DFT results

When a Zr dopant on an Al site (Zr(Al)) in B3 aluminium antimonide (1E20 defects/cc, defect charge +1, free-carrier scattering off) is calculated with r2SCAN + T-matrix and Boltzmann transport (remark: this method missed its lab check on dopants that give free carriers; the defect's scattering is probably a little low), the κL at 200 K is 29.2 W/(m·K), the κL at 400 K is 18.1 W/(m·K) and the κL at 600 K is 13.2 W/(m·K).
When the Hf–O complex (Hf(Zr)–O(i)) in monoclinic zirconium(IV) oxide (charge -1, spin 1/2, about C1 symmetry, nucleus: O with 1 O at 2.04 Å, 1 Hf at 2.08 Å and 2 Zr at 2.15 to 2.21 Å, 2.04 Å from the atom with the most spin) is calculated with hybrid DFT (HSE06) (remark: this charge is never the stable one), the p-projected spin magnetization within the atom's PAW sphere is 0.332 electrons.
We ran LDA + Kubo-Greenwood on PBEsol geometries on randomly placed Re atoms on Mo sites in Mo (Im-3m) (25.0 per 100 lattice sites, atoms at rest, averaged over directions) (remark: spin-orbit coupling, which is left out, would probably raise it) and found that its residual resistivity ρ0 is 5.2 uOhm cm and its specific residual resistivity of the defects ρ0/c is 0.21 μΩ cm per % of sites.
We ran PBEsol on HSE06 geometries on an Ag dopant on a Mg site (Ag(Mg)) in magnesium monoxide (MgO) (Fm-3m) (charge 0, spin 1/2, about D4h symmetry) and found that its total spin population on the Ag atoms is 0.43 electrons, its total spin population on the Mg atoms is 0.01 electrons and its total spin population on the O atoms is 0.55 electrons.
We ran LAK on r2SCAN geometries on an O atom (bonded to 3 Ga; 3.25 Å from the defect) at interstitial H (charge +1; as a hydroxyl; nearest metals Ga at 2.3 Å, Ga at 2.4 Å, Ga at 2.4 Å, Ga at 2.5 Å and Ga at 2.9 Å) in amorphous Ga2O3 (remark: such values missed their lab check; a learned potential made the glass) and found that its nuclear quadrupole coupling constant C_Q of ¹⁷O is 4.44 MHz.
We ran DFT (r2SCAN) on an H atom (of a hydroxyl; nearest O at 0.973 and 2.28 Å; its O has Ga at 1.89 Å (which has 4 O), Ga at 1.89 Å (4 O)) at interstitial H (charge +1; as a hydroxyl; nearest metals Ga at 2.4 Å, Ga at 2.4 Å, Ga at 2.8 Å, Ga at 3.0 Å and Ga at 3.1 Å) in a-Ga-Zn-O (cation ratio Ga:Zn = 5:1) (remark: such values missed their lab check, which had only other elements; a learned potential made the glass) and found that its C_Q(²H) is 0.275 MHz and its EFG asymmetry parameter η is 0.09.
When the recoil ejection of F from the surface of initially bare amorphous InGaZnO4 surface modified by 1.7 added HF per nm² (F bonded to 1 surface Ga atom and 0.36 Å lower than the highest atom, initial velocity along the outward normal, 1.16 nm² supercell, T = 0 K) is calculated with r2SCAN molecular dynamics (remark: not checked against measurements; a learned potential made the glass; from the kinematics of one elastic head-on hit from behind, so not a sputtering threshold), the minimum He projectile energy E_min for the threshold recoil is 11.0 eV, the minimum Ne projectile energy E_min for the threshold recoil is 6.34 eV, the minimum Ar projectile energy E_min for the threshold recoil is 7.25 eV, the minimum Kr projectile energy E_min for the threshold recoil is 10.5 eV, the minimum Xe projectile energy E_min for the threshold recoil is 14.3 eV and the min. e-beam energy for threshold recoil is 52.1 keV.
We ran hybrid DFT (HSE06) on interstitial H near the interface of GeO2 on Ge(110) (4.8 Å into the amorphous GeO2 from interface 2, bonded to 1 O at charge +1, bonded to 1 O at charge -1) (remark: one site in one model; a metastable level; the H stays a proton, with its electrons on the stack's own atoms; its depth differs with its charge; this method missed its lab check) and found that its configuration coordinate displacement ΔQ for the 0/-1 transition is 11.5 amu^½ Å.